Computed values

We ran LAK on r2SCAN geometries on a Zn atom (bonded to 4 O; 2.45 Å from the defect) at interstitial H (charge -1; as a hydroxyl; nearest metals Zn at 2.4 Å, In at 2.4 Å, Zn at 2.4 Å, In at 2.5 Å and Zn at 2.9 Å) in amorphous In-Ga-Zn oxide (In:Ga:Zn = 5:1:6) (remark: such values missed their lab check; a learned potential made the glass; the structure isn't a minimum in HSE06; it may ionize in a larger cell; metals trap two of the electrons, and in HSE06 such forms are almost never as stable as charge +1) and found that its quadrupole coupling C_Q of ⁶⁷Zn is 27.8 MHz.

We ran HSE06 on r2SCAN geometries on a Ga atom (bonded to 4 O; 3.62 Å from the defect) at an O vacancy (charge 0; the missing O was bonded to 2 Ga and 1 Zn; nearest metals Ga at 1.2 Å, Ga at 1.5 Å, Zn at 2.7 Å, Ga at 3.5 Å and Zn at 3.6 Å) in amorphous ternary oxide containing gallium and zinc in a mole ratio of 2 to 1 (remark: such values missed their lab check; a learned potential made the glass; includes a lasting rearrangement of the glass) and found that its quadrupole coupling C_Q of ⁷¹Ga is -30.3 MHz.

When the V_Al-N_O associate in theta-aluminium oxide (charge -1, spin 1/2, on the Al site with 4 O at a mean 1.77 Å and the O site with 3 Al at a mean 1.79 Å, about C1 symmetry, nucleus: Al with 5 O at 1.82 to 1.97 Å and 1 N at 2.02 Å, part of the defect, 2.02 Å from the atom with the most spin) is calculated with HSE06 (remark: this charge is never the stable one; the sign means little, as η is near 1), the quadrupole coupling eQVzz/h of ²⁷Al is -5.52 MHz and the field-gradient asymmetry η is 0.98.

We ran DD-PBE0 on r2SCAN geometries on an extra Sr atom in amorphous hydrogenated SiC (SiC:H) containing 42% H (most stable site in each amorphous cell, cell-averaged) (remark: not checked against measurements; the glass is a bond-switching model; a charge between them is left out, as it didn't stay on the guest) and found that its transition level above valence band (+2/0) is 1.75 eV.

We ran PBEsol + harmonic transition-state theory on rescaled r2SCAN geometries and vibrations on diffusion of interstitial O in cubic vanadium monocarbide (VC) (No. 225) (ground state O on a C site with the C atom pushed out, 1 bar O₂, dilute limit, no compound formation) (remark: not checked against measurements; run without spin, though r2SCAN would give the crystal moments; a lower path may have been missed) and found that its log10 of the permeability in atoms/(m s) (100 °C) is -36.6, its log10 of the permeability in atoms/(m s) (400 °C) is -12.0 and its log10 of the permeability in atoms/(m s) (800 °C) is -0.5.

We ran PBEsol on co-substituted antipolar Pbca-HfO₂ with Al at a cation fraction of 3.12% and H at an anion fraction of 1.56% (zero stress, one Hf₃₁AlO₆₃H special quasirandom structure (SQS)) (remark: not checked against measurements) and found that its energy relative to the polar Pca21 phase is -9.8 meV per formula unit.

We ran B3LYP-D4/C-PCM on the second transition state in the aqueous cleavage of the Cd-Te bond of Cd(OH)(H2O)2-TeH (a cluster model of CdTe) by H3PO4 (3 further explicit waters, etchant at 1 mol/L, a path on which the metal first binds the new group; at this point: Cd-O forms and Cd-Te breaks) and found that its Cd-Te distance (bond to the leaving group) is 3.530 Å, its magnitude of the imaginary frequency is 60 cm-1, its Cd-O distance (forming bond) is 2.373 Å and its angle between the forming bond and the bond to the leaving group is 69 degrees.

When WF6 adsorbed on α-cristobalite SiO2(101) with 4.9 OCH3 per nm² (coverage 0.61 per nm², intact) is calculated with HSE06-D3//r2SCAN+rVV10 (remark: not checked against measurements), the adsorption energy (negative if bound) is -0.36 eV.

We ran RPBE + dilute-defect thermodynamics with r2SCAN vibrations on the point defect Tiᵢ in tetragonal titanium trialuminide (Al₃Ti) (No. 139) (Ti-Al dumbbell on the Al site, approximately along ⟨001⟩, D0_22 structure) (remark: not checked against measurements) and found that its log10 of the equilibrium concentration per lattice site at 400 °C (stoichiometric crystal) is -30.7, its log10 of the equilibrium concentration per lattice site at 400 °C (0.2 at.% excess Al) is -35.4 and its log10 of the equilibrium concentration per lattice site at 400 °C (0.2 at.% excess Ti) is -26.1.

When the cleavage of the Si–Si bond in the Si cluster model SiH₂(SiH₃)-SiH₃ by HF in water (+1 explicit H2O, [etchant] = 1 M, associative route) is calculated with DLPNO-CCSD(T)/CBS//B3LYP-D4 plus ωB97M-V/SMD solvation (remark: this method missed its lab check; the change with temperature is unreliable), the log10 of the Eyring rate per bond in s⁻¹ (80 °C, 1 mol/L of etchant) is -12.8.

When the gas-phase abstraction Co(Me-amd)2 + CH3 → Co(CH3NC(CH3)NCH2)(Me-amd) + CH4 (Me-amd: N,N'-dimethylacetamidinate) is calculated with transition-state theory with Eckart tunneling on PBE0-D3(BJ)//ωB97X-D3(BJ) (remark: not checked against measurements), the log10 of the rate constant in cm³ molecule⁻¹ s⁻¹ (100 °C, high-pressure limit) is -19.3, the log10 of the rate constant in cm³ molecule⁻¹ s⁻¹ (200 °C, high-pressure limit) is -18.2, the log10 of the rate constant in cm³ molecule⁻¹ s⁻¹ (300 °C, high-pressure limit) is -17.4 and the log10 of the rate constant in cm³ molecule⁻¹ s⁻¹ (400 °C, high-pressure limit) is -16.8.

We ran RPBE on N diffusion along the Cu(111)/Ta-terminated WC-type TaN(0001) coincidence interface (4:3 lattice match, 30° rotation, strains of -0.6% and -0.6% in TaN) (remark: the same calculation in r2SCAN missed its lab check; an idealized interface) and found that its activation energy including any defect formation (along [-101]) is 0.72 eV, its activation energy including any defect formation (along [1-21]) is 0.72 eV, its activation energy in the easiest direction minus the bulk's is -0.14 eV and its activation energy in the easiest direction minus the bulk's, plus the segregation energy is -2.90 eV.

We ran PBE0-D3(BJ)/SMD//B3LYP-D4 on HF₂⁻ attack, with NH₄⁺, on the Si-Si bond of Si(OH)-Si in water, at a corner site of a ten-atom Si cluster capped with H that models a Si(111) surface (3 extra explicit H2O, [preassociated etchant] = 1 M, associative mechanism) (remark: this method missed its lab check; the change with temperature is unreliable) and found that its log10 of the Eyring rate per bond in s⁻¹ (80 °C, 1 mol/L of preassociated etchant) is 0.0.

We ran LAK with a full core hole on r2SCAN geometries on an O atom (neighbours Ga at 1.82 Å (which has 4 O), Zn at 1.95 Å (4 O), In at 2.11 Å (5 O)) in amorphous phase of In-Ga-Zn-O with 1:1:2 cation stoichiometry (quenched structure 5, no defects, broadening of 1 eV, energy axis shifted so the ZnO peak matches experiment) (remark: such values missed their lab check; a learned potential made the glass) and found that its onset of the O K-edge absorption (where the cross-section reaches 0.25 Mb) is 531.78 eV, its centroid of the O K-edge absorption (over 528 to 548 eV) is 538.59 eV, its peak energy of the O K-edge absorption (1st of 3 peaks) is 534.9 eV, its peak energy of the O K-edge absorption (2nd of 3 peaks) is 536.8 eV and its peak energy of the O K-edge absorption (3rd of 3 peaks) is 545.3 eV.

We ran ωB97X-D3(BJ) on the exchange reaction Ni(CH₂CHCH₂)₂(g) + SiCl(CH₃)₃(g) → Ni(CH₂CHCH₂)Cl(g) + Si(CH₂CHCH₂)(CH₃)₃(g) and found that its reaction entropy at 298 K and 1 bar is 47.5 J/(mol K) and its zero-point contribution to the reaction enthalpy is -1.4 kJ/mol.

When the O_N-C_B associate in cubic boron nitride (charge +1, C3v symmetry, atom: the defect's C, with 3 N as neighbours) is calculated with HSE06 at r2SCAN's lattice, the single-atom (Einstein) wavenumber (stiffest axis, with all other atoms held) is 1046 cm-1.